DFT results

* AgLiSiF6 (space group P-31c, trigonal): G₀W₀@r2SCAN calculated Eg^G₀W₀ 7.70 eV
* In7AlAs8 (space group F-43m): G₀W₀@r2SCAN calculated Eg^G₀W₀ 0.69 eV
* Cs3Te2S (space group P-62m): G₀W₀@r2SCAN calculated Eg^G₀W₀ 2.44 eV
* Ca2O2F2 (space group P-3m1, trigonal): G₀W₀@r2SCAN calculated Eg^G₀W₀ 7.14 eV
* SnHgAg2Te2S2 (space group C2, monoclinic): G₀W₀@r2SCAN calculated Eg^G₀W₀ 0.49 eV
* Li2Si3O7 (lithium trisilicate) (space group Pbcm, orthorhombic): G₀W₀@r2SCAN calculated Eg^G₀W₀ 9.10 eV
* 2H-MoTe2 (space group P63/mmc): G₀W₀@r2SCAN calculated Eg^G₀W₀ 1.06 eV; vs experimental value: band gap 1.0 eV (indirect, bulk)
* W4Ta3La7O30 (space group P-1, triclinic): G₀W₀@r2SCAN calculated Eg^G₀W₀ 5.42 eV
* MgSr2BaSi2O8 (space group P-3m1, trigonal), atoms: as cut: G₀W₀@r2SCAN calculated Eg^G₀W₀ 7.93 eV
* BiNaSeS (space group C2/m, monoclinic): G₀W₀@r2SCAN calculated Eg^G₀W₀ 1.29 eV
* Bi(N3)3 (bismuth(III) azide) (space group P-1, triclinic): G₀W₀@r2SCAN calculated Eg^G₀W₀ 3.96 eV
* Bi3AsTe6 (space group R3m, rhombohedral): G₀W₀@r2SCAN calculated Eg^G₀W₀ 0.67 eV